formula  symmetry  system  experiment  method  result
rhombohedral In4BAs5  R3m  using the In4BSb5 cell parameters  -  HSEsol+SOC  calculated Eg^dir 0.199 eV
monoclinic LaNbSe4  P2/c  -  -  M06-SX  calculated Eg^dir 1.641 eV
Mg2SiO4  Fd-3m  +3% uniaxial strain along [111]  unstrained Mg2SiO4 (forsterite, Pnma): optical gap = 7.5 eV (single crystal, onset of absorption, possibly excitonic, band gap may be higher, optical transmission)  hybrid DFT (HSE06)  calculated Eg^dir 6.734 eV
trigonal Hf2SnS2Se4  P3m1  (0001) plane strained biaxially by -1.5%  -  HSE06+D3(BJ)  calculated Eg^dir 1.850 eV; energy relative to the unstrained structure 5.607 meV atom⁻¹; mean in-plane normal stress in the tension-positive convention -2.597 GPa
tetragonal Si2C  I-4m2  using the Ge2C cell parameters  -  r²SCAN+rVV10  calculated Eg^dir 0.375 eV
RbSnSb  R3m  -  -  hybrid DFT (HSE06)  calculated Eg^dir 0.704 eV
triclinic MgZnSi2Sb3P  P1  uniaxially strained by -1.6% along [001]  -  TASK  calculated Eg^dir 1.350 eV
Ba3SiSe5  I4/mcm  -  Ba3SiSe5 (orthorhombic, Pnma): band gap = 2.58 eV  EV93  calculated Eg^dir 2.022 eV
trigonal AgAlS2  P3m1  +2.25% [0001]/[11-20] shear strain  unstrained AgAlS2 (chalcopyrite, I-42d): band gap = 3.13 eV  DSH  calculated Eg^dir 3.064 eV
orthorhombic Ca2Cd2AsS2Cl  Imm2  -  -  hybrid DFT (HSE06)  calculated Eg^dir 1.322 eV
rhombohedral Ba2AuO2Cl  R-3m  +2% biaxial (11-20) strain at constant perpendicular cell length  -  DFT (r2SCAN)  calculated Eg^dir 2.644 eV
rhombohedral Zn2ZrTiO6  R3  -  -  PBE0+SOC  calculated Eg^dir 5.788 eV; shear modulus (VRH average) 82.23 GPa; E_VRH 217.0 GPa; elastic stiffness constant C11 335.6 GPa; elastic stiffness constant C12 166.9 GPa; elastic stiffness constant C13 131.5 GPa